Calculated properties

According to r2SCAN ΔSCF on r2SCAN+rVV10 geometries, a surface Ru atom (bonded to 2 H and 9 Ru; level with the adsorbate-free surface's top heavy atom) beside reacted SiH2(NHtBu)2 (turned into C8H23N2Si (with H from the slab, on Ru)) on Ru(0001), with a full layer of H in fcc hollows (coverage 0.63 per nm²) (remark: its lab check passed, but had no case like this; other products may be lower) has a core-level Ru 3d5/2 binding energy (from the Fermi level, calibrated to one measured line) of 279.65 eV, a core-level Ru 3d5/2 binding-energy shift (relative to the substrate's own line) of -0.35 eV, an initial-state part of the Ru 3d5/2 shift (relative to the substrate's own line) of -0.27 eV and a final-state (screening) part of the Ru 3d5/2 shift (relative to the substrate's own line) of -0.08 eV.
According to DD-PBE0, interstitial H in amorphous In-Ga oxide (In:Ga = 2:1) (180-atom sample no. 3, Fermi level at the conduction band minimum, against ½H2) (remark: a learned potential made the glass; the activation energy is too high, to judge by measurements) has a lowest formation energy plus long-range migration barrier (charge +1) of 0.27 eV.
At the HSE06 (relaxed in HSE06) level, a substitutional nitrogen impurity (N_O) in an amorphous oxide of In and Ga in the atomic ratio 1:5 (remark: a learned potential made the glass; not checked against measurements, and a related check on crystals missed) shows a standard deviation over sites of the transition level (+1/-1) of 0.34 eV, a standard deviation over sites of the transition level (+1/0) of 0.43 eV, a standard deviation over sites of the transition level (0/-1) of 0.43 eV, a standard deviation over sites of the transition level above valence band (+1/-1) of 0.31 eV, a standard deviation over sites of the transition level above valence band (+1/0) of 0.40 eV and a standard deviation over sites of the transition level above valence band (0/-1) of 0.42 eV.
At the r2SCAN-D4/SMD//B3LYP-D4 level, NH$_{2}$O⁻-mediated Si–O bond scission in the SiO$_{2}$ model cluster Si(OSiH$_{3}$)$_{3}$-OH in water (associative pathway, 3 additional explicit waters, etchant concentration 1 mol/L) (remark: this method missed its lab check) shows a Gibbs energy of the reactant complex relative to the separated reactants (25 °C) of -30.0 kJ/mol, a Gibbs energy of the first transition state relative to the separated reactants (Si-O forms and H transfer, 25 °C) of 10.2 kJ/mol, a Gibbs energy of the intermediate relative to the separated reactants (adduct, 25 °C) of -7.1 kJ/mol, a Gibbs energy of the second transition state relative to the separated reactants (Si-O breaks, 25 °C) of 57.0 kJ/mol and a Gibbs energy of the product complex relative to the separated reactants (25 °C) of 37.5 kJ/mol.
At the r2SCAN on HSE06 geometries level, La$_\text{Al}$-Zr$_\text{Al}$ in corundum (alumina) (charge 0, spin 1/2, about C3 symmetry, nucleus: O with 3 Al at 1.81 to 1.94 Å and 1 La at 2.15 Å, 4.06 Å from the atom with the most spin, mean of 3 alike) (remark: in a test radical the isotropic part was over 25% off the all-electron value) shows an isotropic ¹⁷O hyperfine coupling a of -2.24 MHz and an axial ¹⁷O hyperfine coupling b (A∥ = a + 2b) of -0.57 MHz.
At the PW6B95-D3(BJ)//ωB97X-D3(BJ) level, the gas-phase protolysis Ga(CH3)2F + HF → Ga(CH3)F2 + CH4 shows a reaction enthalpy at 298 K of -103.0 kJ/mol.
According to rev-vdW-DF2, C$_{2}$H$_{4}$ on the (100) surface of iridium has a shortest bond from adsorbate C to surface Ir of 2.15 Å, a C-H bond length within the adsorbate of 1.10 Å and a C-C bond length within the adsorbate of 1.49 Å.
According to DD-PBE0 on HSE06 geometries, O$_\text{i}$-O$_\text{i}$ in cubic yttrium oxide [Ia$\bar{3}$, cubic] (charge -1, spin 1/2, about C1 symmetry, nucleus: Y with 7 O at 2.22 to 2.47 Å, 2.31 Å from the atom with the most spin) (remark: this charge is never the stable one) has a net spin on the atom (in its Voronoi cell) of 0.009 electrons.
According to PBEsol ΔSCF on r2SCAN+rVV10 geometries, a surface Ti atom (bonded to 5 O, and to N of the adsorbate; 1.6 Å below the adsorbate-free surface's top heavy atom) beside intact adsorbed BuNH2 on OH-terminated anatase TiO$_{2}$(001) (4.7 terminal OH nm⁻²) (surface coverage 0.78 nm⁻²) (remark: the real surface's full reconstruction is left out; its calibration, in a metal, may not carry over; at best metastable, as a reacted form is lower; less sure for a transition metal in a compound) has a core-level Ti 2p3/2 binding energy (from the vacuum level of the adsorbate-free surface, calibrated to one measured line) of 462.91 eV.
According to r2SCAN, an In atom (bonded to 5 O; to 4 O without the defect; 2.70 Å from the defect) at an O vacancy holding two H (charge +2; as one H on metal and a hydroxyl; the missing O was bonded to 4 In; nearest metals In at 2.1 Å, In at 2.3 Å, In at 2.5 Å, In at 2.6 Å and Ga at 3.3 Å) in amorphous multicomponent oxide with In, Ga and Zn cations in a mole ratio of 4:1:1 (remark: such values missed their lab check, which had only other elements; a learned potential made the glass; the sign means little, as η is near 1) has a quadrupole coupling C_Q of ¹¹⁵In of 276 MHz and a field-gradient asymmetry η of 0.98.
At the r2SCAN-D4//ωB97X-D3(BJ) level, the protonolysis reaction B(CH$_{3}$)$_{2}$(OCH$_{3}$)(g) + CH$_{3}$OH(g) → B(CH$_{3}$)(OCH$_{3}$)$_{2}$(g) + CH$_{4}$(g) (remark: the same calculation in ωB97M-V missed its lab check on activation energies) shows an activation enthalpy at 298 K (from separated reactants, singlet path) of 99.3 kJ/mol.
At the level of a mean-field microkinetic model on rev-vdW-DF2 (worse than guessing on published processes), RhSi thermal ALD with sequential Rh(C2H4)2Cp and SiH$_{2}$Cl$_{2}$ pulses on Si-terminated RhSi(011) (MnP-type cell with b < a < c) (doses: 10 Pa for 2 s then 100 Pa for 10 s, with 5 s purges) (remark: this model missed its lab check; the model has no sink for the precursor's carbon, so any that stays limits growth; some by-products' volatility is assumed; no growth of RhSi; that may be false, as this functional puts deposition too far uphill) shows a net Rh growth per cycle (100 °C) of 0.00 atoms/nm² and a net Si growth per cycle (100 °C) of 0.00 atoms/nm².